{"compound": "Ag5SbS4", "space_group": "C2/m, no. 12", "method": "r²SCAN", "mean distance from the S site to its 6 nearest neighbours [Å]": 2.706}
{"compound": "Mg2SnCdS4", "space_group": "C2/m", "method": "GGA-PBEsol", "mean distance from the S site to its 6 nearest neighbours [Å]": 2.702}
{"compound": "Y3ScGeBiS2", "space_group": "Pm, no. 6", "method": "r²SCAN", "mean distance from the S site to its 6 nearest neighbours [Å]": 2.861}
{"compound": "BaGd2S3", "space_group": "C2/m, no. 12", "method": "GGA-PBEsol", "mean distance from the S site to its 6 nearest neighbours [Å]": 2.886}
{"compound": "Pb5SnS6", "space_group": "C2/m, no. 12", "method": "HSE", "mean distance from the S site to its 6 nearest neighbours [Å]": 2.971}
{"compound": "MgPb3Sn2S6", "space_group": "P3m1", "system": "on the lattice of MgPb3Sn2Se6", "method": "r²SCAN", "mean distance from the S site to its 6 nearest neighbours [Å]": 3.027}
{"compound": "La4SbP2S", "space_group": "P2/m", "method": "r²SCAN", "mean distance from the S site to its 6 nearest neighbours [Å]": 3.111}
{"compound": "Ca4SnGeS6", "space_group": "C2/m", "method": "HSE", "mean distance from the S site to its 6 nearest neighbours [Å]": 2.845}
{"compound": "SnGe4S5", "space_group": "C2/m, no. 12", "method": "GGA-PBEsol", "mean distance from the S site to its 6 nearest neighbours [Å]": 2.712}
{"compound": "In2SnGeS4", "space_group": "P2/m, no. 10", "method": "r²SCAN", "mean distance from the S site to its 6 nearest neighbours [Å]": 2.811}